Calculated properties

## zinc-blende aluminum arsenide, O-for-As substitution, q = -1, O displaced from the lattice site after relaxation
PBEsol results
d(O–Al) for the 2 closest Al neighboring O or its starting site: 1.85 Å
O–Al bond-stretching force constant k (2 closest Al among the neighbours of O and of its original site): 7.3 eV/Å²
interatomic distance from O to its 3rd nearest Al among the neighbours of O and of its original site: 1.98 Å
k_stretch(O–Al) for the 3rd closest Al to O among those adjacent to it or to its initial site: 1.8 eV/Å²
d(O–Al) for the 4th closest Al atom among the neighbours of O and of its initial site: 3.12 Å
longitudinal spring constant between oxygen and its 4th nearest aluminum atom among the neighbors of its relaxed and initial positions: 0.5 eV/Å²